Relaxed structures from a DFT study of the etch step CH3F(g) → CH3 (on 1 Si) + F (on 1 Si) (CH3F breaking its C-F bond) on bare Si(111), with adatoms and rest atoms (2×2)

They can include metastable forms and reference structures, such as a clean host or a free molecule. Learned potentials proposed many of the starting structures, and made any amorphous part.

A slab (CFH15Si75), relaxed in r2SCAN+rVV10 with the first 36 atoms held:
92
Lattice="13.3149 0 0 -6.6574 11.531 0 0 0 25" pbc="T T F"
H 2.221 0.004 6
H 8.894 0.004 6.002
H 5.542 1.939 6.002
H 12.199 1.91 6.002
H 2.236 3.848 6.002
H 8.879 3.847 6
H -1.115 5.782 6.002
H 5.541 5.754 6.002
H -4.421 7.691 6.002
H 2.221 7.691 6
H -1.116 9.598 6.002
H 5.543 9.626 6.002
Si 2.219 0 7.497
Si 8.877 0 7.497
Si -1.11 1.922 7.497
Si 5.548 1.922 7.497
Si 2.219 3.844 7.497
Si 8.877 3.844 7.497
Si -1.11 5.766 7.497
Si 5.548 5.766 7.497
Si -4.438 7.687 7.497
Si 2.219 7.687 7.497
Si -1.11 9.609 7.497
Si 5.548 9.609 7.497
Si 0 0 8.282
Si 6.657 0 8.282
Si 3.329 1.922 8.282
Si 9.986 1.922 8.282
Si 0 3.844 8.282
Si 6.657 3.844 8.282
Si -3.329 5.766 8.282
Si 3.329 5.766 8.282
Si 0 7.687 8.282
Si 6.657 7.687 8.282
Si -3.329 9.609 8.282
Si 3.329 9.609 8.282
Si 0.071 0.002 10.625
Si 3.293 1.862 10.625
Si 9.952 1.985 10.625
Si 6.729 3.845 10.625
Si 9.952 5.705 10.625
Si 3.295 5.829 10.625
Si 0.072 7.69 10.625
Si 3.295 9.55 10.626
Si -3.363 9.672 10.626
Si 6.659 0.002 10.667
Si 0.001 3.845 10.667
Si 6.658 7.69 10.667
Si 11.097 0.002 11.067
Si 4.438 3.844 11.062
Si -2.218 7.688 11.062
Si 4.455 0.001 11.516
Si 1.102 1.936 11.518
Si 7.761 1.91 11.517
Si -2.203 3.845 11.518
Si 1.103 5.754 11.513
Si 7.76 5.78 11.516
Si 4.454 7.689 11.517
Si 1.103 9.624 11.517
Si 7.76 9.598 11.517
Si 11.101 0.009 13.334
Si 4.444 3.851 13.33
Si -2.217 7.696 13.33
Si 4.295 0.006 13.92
Si 1.182 1.803 13.921
Si 7.842 2.049 13.921
Si 10.956 3.847 13.921
Si 7.843 5.645 13.92
Si 1.181 5.889 13.915
Si 4.298 7.692 13.922
Si 1.184 9.491 13.921
Si -5.475 9.738 13.922
Si 8.989 0.004 14.448
Si 5.496 2.019 14.444
Si 2.326 3.846 14.44
Si 5.498 5.677 14.446
Si -1.162 5.859 14.44
Si -4.329 7.692 14.444
Si -1.162 9.522 14.445
Si 5.495 9.709 14.448
Si 12.156 1.837 14.453
Si 2.22 0.005 15.032
Si 8.88 3.848 15.032
Si 2.219 7.687 15.027
Si 11.101 0.01 15.731
Si 4.437 3.846 15.724
Si -2.216 7.687 15.724
F 0.076 3.982 16.744
H 1.667 4.917 17.58
H 0.135 5.836 17.561
C 0.587 4.855 17.711
H 0.336 4.457 18.694

A slab (CFH15Si75), relaxed in r2SCAN+rVV10 with the first 36 atoms held:
92
Lattice="13.3149 0 0 -6.6574 11.531 0 0 0 25" pbc="T T F"
H 2.221 0.004 6
H 8.894 0.004 6.002
H 5.542 1.939 6.002
H 12.199 1.91 6.002
H 2.236 3.848 6.002
H 8.879 3.847 6
H -1.115 5.782 6.002
H 5.541 5.754 6.002
H -4.421 7.691 6.002
H 2.221 7.691 6
H -1.116 9.598 6.002
H 5.543 9.626 6.002
Si 2.219 0 7.497
Si 8.877 0 7.497
Si -1.11 1.922 7.497
Si 5.548 1.922 7.497
Si 2.219 3.844 7.497
Si 8.877 3.844 7.497
Si -1.11 5.766 7.497
Si 5.548 5.766 7.497
Si -4.438 7.687 7.497
Si 2.219 7.687 7.497
Si -1.11 9.609 7.497
Si 5.548 9.609 7.497
Si 0 0 8.282
Si 6.657 0 8.282
Si 3.329 1.922 8.282
Si 9.986 1.922 8.282
Si 0 3.844 8.282
Si 6.657 3.844 8.282
Si -3.329 5.766 8.282
Si 3.329 5.766 8.282
Si 0 7.687 8.282
Si 6.657 7.687 8.282
Si -3.329 9.609 8.282
Si 3.329 9.609 8.282
Si 0.071 0.001 10.625
Si 3.293 1.861 10.625
Si 9.952 1.985 10.625
Si 6.729 3.845 10.626
Si 9.951 5.705 10.625
Si 3.294 5.829 10.625
Si 0.071 7.689 10.625
Si 3.294 9.55 10.626
Si -3.363 9.671 10.626
Si 6.659 0.001 10.668
Si 0 3.845 10.666
Si 6.658 7.69 10.668
Si 11.096 0.002 11.065
Si 4.438 3.844 11.061
Si -2.218 7.687 11.064
Si 4.454 0.001 11.517
Si 1.102 1.936 11.515
Si 7.76 1.91 11.517
Si -2.204 3.845 11.518
Si 1.102 5.754 11.515
Si 7.76 5.781 11.516
Si 4.454 7.689 11.518
Si 1.103 9.624 11.518
Si 7.761 9.598 11.518
Si 11.099 0.005 13.332
Si 4.446 3.851 13.329
Si -2.215 7.697 13.332
Si 4.297 0.005 13.921
Si 1.18 1.804 13.918
Si 7.843 2.049 13.921
Si 10.957 3.849 13.92
Si 7.844 5.646 13.92
Si 1.179 5.89 13.917
Si 4.297 7.692 13.922
Si 1.183 9.489 13.923
Si -5.476 9.736 13.923
Si 8.989 0.003 14.448
Si 12.154 1.836 14.446
Si 5.498 2.019 14.444
Si 2.328 3.846 14.436
Si 5.499 5.678 14.444
Si -1.162 5.861 14.447
Si -4.326 7.692 14.447
Si -1.162 9.52 14.449
Si 5.494 9.708 14.449
Si 2.22 0.007 15.03
Si 8.881 3.848 15.031
Si 2.218 7.686 15.03
Si 11.103 0.013 15.729
Si 4.439 3.847 15.725
Si -2.214 7.683 15.728
F -0.187 3.834 16.689
H 1.297 4.761 17.707
C 0.641 3.897 17.816
H 1.22 2.974 17.862
H 0.007 4 18.696

A slab (CFH15Si75), relaxed in r2SCAN+rVV10 with the first 36 atoms held:
92
Lattice="13.3149 0 0 -6.6574 11.531 0 0 0 25" pbc="T T F"
H 2.221 0.004 6
H 8.894 0.004 6.002
H 5.542 1.939 6.002
H 12.199 1.91 6.002
H 2.236 3.848 6.002
H 8.879 3.847 6
H -1.115 5.782 6.002
H 5.541 5.754 6.002
H -4.421 7.691 6.002
H 2.221 7.691 6
H -1.116 9.598 6.002
H 5.543 9.626 6.002
Si 2.219 0 7.497
Si 8.877 0 7.497
Si -1.11 1.922 7.497
Si 5.548 1.922 7.497
Si 2.219 3.844 7.497
Si 8.877 3.844 7.497
Si -1.11 5.766 7.497
Si 5.548 5.766 7.497
Si -4.438 7.687 7.497
Si 2.219 7.687 7.497
Si -1.11 9.609 7.497
Si 5.548 9.609 7.497
Si 0 0 8.282
Si 6.657 0 8.282
Si 3.329 1.922 8.282
Si 9.986 1.922 8.282
Si 0 3.844 8.282
Si 6.657 3.844 8.282
Si -3.329 5.766 8.282
Si 3.329 5.766 8.282
Si 0 7.687 8.282
Si 6.657 7.687 8.282
Si -3.329 9.609 8.282
Si 3.329 9.609 8.282
Si 0.071 0.002 10.626
Si 3.295 1.864 10.625
Si 9.953 1.984 10.625
Si 6.728 3.845 10.624
Si 9.952 5.706 10.626
Si 3.294 5.828 10.624
Si 0.071 7.687 10.626
Si 3.295 9.549 10.626
Si -3.363 9.671 10.625
Si 6.659 0 10.667
Si 0.001 3.845 10.668
Si 6.657 7.687 10.667
Si 11.096 0.001 11.067
Si 4.44 3.847 11.066
Si -2.219 7.688 11.068
Si 4.454 0.001 11.514
Si 1.103 1.936 11.518
Si 7.761 1.909 11.515
Si -2.203 3.845 11.518
Si 1.104 5.752 11.521
Si 7.76 5.779 11.518
Si 4.454 7.687 11.519
Si 1.103 9.622 11.517
Si 7.759 9.596 11.516
Si 11.1 0.004 13.336
Si 4.435 3.854 13.33
Si -2.215 7.69 13.338
Si 4.297 0.005 13.916
Si 1.183 1.803 13.922
Si 7.84 2.048 13.918
Si 10.951 3.847 13.923
Si 7.84 5.641 13.922
Si 1.186 5.89 13.927
Si 4.294 7.688 13.924
Si 1.186 9.485 13.921
Si -5.476 9.732 13.92
Si 8.985 0.002 14.449
Si 5.493 2.023 14.435
Si -4.33 7.687 14.449
Si -1.16 9.521 14.448
Si 5.493 9.703 14.449
Si 12.153 1.832 14.451
Si 2.334 3.843 14.458
Si 5.496 5.673 14.453
Si -1.161 5.86 14.451
Si 2.219 0 15.024
Si 8.876 3.843 15.035
Si 2.221 7.689 15.039
Si 11.096 0.003 15.733
Si 4.448 3.826 15.735
Si -2.22 7.69 15.736
H 6.057 0.827 17.345
H -2.172 11.491 17.345
C 5.14 0.63 17.905
F 4.47 1.836 18.1
H 5.378 0.208 18.881
